Simulation summary

Formula, Space group, Case, Theory, Remark, Result
isolated neutral Li–W diatomic system, -, "state: lowest found, ratio: interaction energy / unscreened nuclear repulsion energy", scalar-relativistic r²SCAN, not checked against measurements, screening function Φ(R = 0.4 Å) 0.0872; screening function Φ(R = 0.45 Å) 0.0704; screening function Φ(R = 0.5 Å) 0.0571; screening function Φ(R = 0.6 Å) 0.0386
InGaZnO4 (IGZO), "P2/m, monoclinic", "hafnium dopant on an indium site next to a native oxygen interstitial, Ga and Zn ordered in rows, charge 0, spin 1/2, on the In site with 6 O at a mean 2.19 Å, about Cs symmetry, nucleus: Ga with 5 O at 1.87 to 2.16 Å, 4.45 Å from the atom with the most spin, mean of 2 alike", DD-PBE0 on HSE06 geometries, this charge is never the stable one; the isotropic part lacks core polarization, Fermi contact term for ⁶⁹Ga -1.90 MHz; ⁶⁹Ga anisotropic hyperfine parameter b (A∥ = a + 2b) 0.20 MHz
amorphous SiO2 with 1.4 free OH per nm², -, "ligand transfer O* + TiF4 → O-TiF3* + F*, which hands F to a top Si atom (originally bonded to 4 O), 1.45 nm² cell", transition-state theory on rev-vdW-DF2//r²SCAN+rVV10, "not checked against measurements; a higher saddle may lie on the way; one patch of a glass that a learned potential made; the barrier may be largely the molecule's release from another site; the site is in a strained three-membered ring; the surface is metastable, as it has a lower form", "log10 of the pseudo-first-order rate constant in s⁻¹ per free site, from the gas at 1 Torr and 150 °C -0.2; log10 of the pseudo-first-order rate constant in s⁻¹ per free site, from the gas at 1 Torr and 250 °C 0.0; log10 of the pseudo-first-order rate constant in s⁻¹ per free site, from the gas at 1 Torr and 350 °C 0.1; log10 of the unimolecular rate constant in s⁻¹ at 150 °C, adsorbed state to transition state 3.0; log10 of the unimolecular rate constant in s⁻¹ at 250 °C, adsorbed state to transition state 4.7; log10 of the unimolecular rate constant in s⁻¹ at 350 °C, adsorbed state to transition state 5.8"
"detachment of CH3 from surface-bound Mo(CH3), with both CH3 and Mo staying adsorbed, on Mo(321)", -, -, RPBE//rev-vdW-DF2, this method puts whole depositions too far uphill, reaction energy at infinite separation of the adsorbed species -0.23 eV
gas-phase reaction Si(CH3)2(N(CH3)2)2 + Si(OH)(OSiH3)3 → Si(OH)(CH3)2(N(CH3)2) + Si(OSiH3)3(N(CH3)2), -, second reactant: a molecular model of a lone silanol; surface modeled: silica, transition-state theory with Eckart tunneling on PW6B95-D3(BJ)//ωB97X-D3(BJ), not checked against measurements, log₁₀ of the rate coefficient in cm³ molecule⁻¹ s⁻¹ at 100 °C in the high-pressure limit -29.6; log₁₀ of the rate coefficient in cm³ molecule⁻¹ s⁻¹ at 200 °C in the high-pressure limit -27.4; log₁₀ of the rate coefficient in cm³ molecule⁻¹ s⁻¹ at 300 °C in the high-pressure limit -25.9; log₁₀ of the rate coefficient in cm³ molecule⁻¹ s⁻¹ at 400 °C in the high-pressure limit -24.8
the gas-phase dissociation SO2F⁺ → SOF⁺ + O, -, -, ωB97M-V//ωB97X-D3(BJ), not checked against measurements, D(0 K) 2.70 eV
SnO2 (P42/mnm) with W on 3.12% of the Sn sites (8.6×10²⁰ cm⁻³), -, "periodic array of neutral dopants, at the undoped r2SCAN lattice, no spin-orbit coupling", TASK on r²SCAN geometries, "not checked against measurements; dopant states pin the Fermi level, so the carrier count is an estimate", mean energy of the lowest majority-spin W d level in the conduction band (above the valence band edge) 3.49 eV; bottom of the lowest majority-spin W d level in the conduction band (above the valence band edge) 3.47 eV; top of the lowest majority-spin W d level in the conduction band (above the valence band edge) 3.51 eV; degree of filling of the lowest majority-spin tungsten d impurity level in the conduction band 16 %; share on W of the lowest majority-spin W d level in the conduction band 69 %
AP-stacked bilayer HfSe2 along the sliding path from AbC AcB to AbC BaC, -, "εxx = εyy = -2%, atomic planes listed from the bottom, A/B/C for anions and a/b/c for cations", DFT (LDA), "the same calculation in r2SCAN+rVV10 missed its lab check; rough, as the gap is nearly or fully closed", Frenkel–Kontorova soliton width for a shear wall 4.43 nm
"As dangling bond, one As, one Ga and one In backbond, near the Al2O3/In0.5Ga0.5As(001) interface with As-terminated In0.5Ga0.5As", -, "1.4 Å into the In0.5Ga0.5As from interface 2, the lower As-terminated (001) face of In0.5Ga0.5As against Al2O3, total charge 0, reaction: among the atoms of As• + H2O, a step that breaks O-H and forms As-H", r²SCAN+rVV10 + transition-state theory with a kT/h prefactor, one path at one site in one model; a more direct path may be much lower; not checked against measurements, "log10 kr (s⁻¹, ZPE-corrected, T = 125 °C) 9.9; log10 kr (s⁻¹, ZPE-corrected, T = 400 °C) 11.4"
"freestanding Hf0.5Zr0.5O2 membrane with (101) faces and 12 cation layers, derived from the polar oIII polymorph (Pca2_1)", -, "1 × (F⁻ adsorbate on the positive side, substitutional F at an O site on the negative side) per 37 Å² cell, Hf and Zr occupying alternate planes, polar along c", PBEsol on r²SCAN+rVV10 geometries, not checked against measurements, "surface energy per unit area (mean of both faces, relative to the crystal and free HF and H2O at 0 K) 1.00 J m⁻²; ΔE vs. bulk m-phase (P21/c) and free HF and H2O at 0 K 246.3 meV per cation; E_rel of the parent crystal (reference: bulk monoclinic P21/c) 55.2 meV per cation; total-energy change from the pristine slab per charge pair introduced at the surfaces, with HF as reactant and H2O as product (negative = exothermic) -4.353 eV; vacuum level step across the film (positive-polarization side minus negative-polarization side) -0.31 eV"
cristobalite-like GeSe2, I-42d, Si on Se's site, hybrid DFT (HSE06), the host's gap may be too narrow, (+2/0) defect level above the top of the valence band 0.60 eV; (+2/0) defect level below the bottom of the conduction band 1.88 eV; (0/-2) defect level above the top of the valence band 1.55 eV; (0/-2) defect level below the bottom of the conduction band 0.92 eV
a-Al2O3 with surface OH (rearranged structure) after OH → Br exchange at 0.9 sites/nm², -, surface unit cell of 1.11 nm², r²SCAN+rVV10, one patch of a glass that a learned potential made, number of cleaved back bonds in the supercell 0.0